Q: What does r2SCAN+rVV10 give for a-InGaZnO4 with surface OH (rearranged structure) after OH → F exchange at 0.9 sites/nm² (A = 1.16 nm² per surface cell) (remark: from a provisional projection; one patch of a glass that a learned potential made)?
A: The bond-averaged F-Ga ICOHP for added F atoms with Ga coordination number 1 is -6.61 eV and the mean F-Ga bond order (ICOBI) for added F bonded to 1 Ga is 0.61.

Task: estimate the r2SCAN+rVV10 result for a restructured, fluorinated β-Ga2O3(010) surface bearing terminal and bridging fluorine, after uptake of 4.4 HF molecules per nm² (A = 1.37 nm² per surface cell) (remark: a rebuilt layer, which a real surface needn't reach; from a provisional projection).
Answer: mean F-Ga ICOHP (added F bonded to 1 Ga and 1 H) -3.79 eV, mean F-Ga bond order ICOBI (added F bonded to 1 Ga and 1 H) 0.32, mean F-H ICOHP (added F bonded to 1 Ga and 1 H) -7.66 eV and mean F-H bond order ICOBI (added F bonded to 1 Ga and 1 H) 0.51

Q: What does r2SCAN+rVV10 give for GaN(10-10) + 6.1 F/nm² (adsorbed on the bare surface) (A = 0.99 nm² per surface cell) (remark: a rebuilt layer, which a real surface needn't reach; from a provisional projection)?
A: The bond-averaged F-Ga ICOHP for added F atoms with Ga coordination number 2 is -4.20 eV and the mean F-Ga bond order (ICOBI) for added F bonded to 2 Ga is 0.38.

Task: estimate the r2SCAN+rVV10 result for GaAs(110) (initially clean) + 4.4 HF(ads) per nm² (A = 1.35 nm² per surface cell) (remark: from a provisional projection).
Answer: bond-averaged F-Ga ICOHP for added F atoms with Ga coordination number 1 -6.57 eV and mean F-Ga bond order (ICOBI) for added F bonded to 1 Ga 0.65